Computed values

HfZrTiSe6 (P312) / PET-OMAD-S (machine-learned potential) (remark: doubtful: it includes the strain energy of another functional's geometry) / energy of mixing from Hf2TiSe6 and Zr2TiSe6 in the P-31m structure: 0.422 meV/atom